First-principles data

Ga2SeS in P63mc, sheet, 2 layers by r2SCAN+D3(BJ) → average nearest-neighbor distance 2.393 angstrom, vertical distance between the top and bottom atoms 12.60 angstrom, average layer-to-layer distance 7.935 angstrom
ZrPt, (001)-oriented film, approximately 8 Å thick, with Si on the outermost Pt sites by PBEsol → average nearest-neighbor distance 2.688 angstrom, vertical distance between the top and bottom atoms 6.407 angstrom, nearest-neighbour distance from a substitution site to the rest of the slab 2.642 angstrom
alpha-GeSe in Pnma, sheet, 3 layers by rev-vdW-DF2 → average nearest-neighbor distance 2.565 angstrom, vertical distance between the top and bottom atoms 13.69 angstrom, average layer-to-layer distance 5.548 angstrom
TiGeSi in C2/c, (110) face, t$_{film}$ = 7.6 Å by PBEsol → average nearest-neighbor distance 2.538 angstrom, slab thickness between the outermost nuclei 6.204 angstrom, shortest interatomic distance 2.501 angstrom
AlBN$_2$ in P3m1, (11$\bar{2}$0) face, t$_{film}$ = 10.0 Å by PBEsol → average nearest-neighbor distance 1.598 angstrom, slab thickness between the outermost nuclei 8.859 angstrom, shortest interatomic distance 1.442 angstrom
PbTiCl$_6$ in R3, 2D slab, 2L by PBE+D3(BJ) → average nearest-neighbor distance 2.420 angstrom, vertical distance between the top and bottom atoms 8.352 angstrom, average layer-to-layer distance 5.506 angstrom
MgZnO$_2$ in Pmc2$_1$, (010) face, t$_{film}$ = 5.6 Å by PBEsol → average nearest-neighbor distance 1.894 angstrom, slab thickness between the outermost nuclei 3.749 angstrom, shortest interatomic distance 1.889 angstrom
ilmenite-type ZnSnO3 in R-3, (0001) surface, 14.3 Å film by PBE → average nearest-neighbor distance 2.018 angstrom, slab thickness between the outermost nuclei 12.18 angstrom, shortest interatomic distance 1.911 angstrom
W$_4$Mo in R$\bar{3}$m, (0001) face, t$_{film}$ = 4.6 Å by PBEsol → average nearest-neighbor distance 2.479 angstrom, slab thickness between the outermost nuclei 3.156 angstrom, shortest interatomic distance 2.422 angstrom
Mo$_2$Cr in I4/mmm, (110) face, t$_{film}$ = 8.7 Å by PBE (remark: doubtful) → average nearest-neighbor distance 2.538 angstrom, slab thickness between the outermost nuclei 6.445 angstrom, shortest interatomic distance 2.479 angstrom
MnSb4 in C2/m, (110) surface, 7.9 Å film by PBE → average nearest-neighbor distance 2.698 angstrom, slab thickness between the outermost nuclei 7.279 angstrom, shortest interatomic distance 2.682 angstrom
Sn$_3$S$_2$Se$_4$ in Cm, 2D slab, 1-layer by PBE+D3(BJ) → average nearest-neighbor distance 2.653 angstrom, vertical distance between the top and bottom atoms 3.264 angstrom, unit-cell edge length a 3.773 angstrom, b-axis lattice constant 19.58 angstrom
FeCoB$_2$ in Amm2, (010) face, t$_{film}$ = 4.3 Å by PBE → average nearest-neighbor distance 1.930 angstrom, slab thickness between the outermost nuclei 2.809 angstrom, shortest interatomic distance 1.770 angstrom
Ni$_3$In$_2$Bi$_2$ in C2/m, (110) face, t$_{film}$ = 4.0 Å by PBE → average nearest-neighbor distance 2.548 angstrom, slab thickness between the outermost nuclei 3.199 angstrom, shortest interatomic distance 2.540 angstrom
Cu2WP2Cl2 in Fmm2, sheet, 4 layers by r2SCAN+D3(BJ) → average nearest-neighbor distance 2.265 angstrom, vertical distance between the top and bottom atoms 18.33 angstrom, average layer-to-layer distance 5.189 angstrom
IrCuAl$_4$ in I422, (100) face, t$_{film}$ = 12.1 Å by PBE → average nearest-neighbor distance 2.509 angstrom, slab thickness between the outermost nuclei 10.89 angstrom, shortest interatomic distance 2.449 angstrom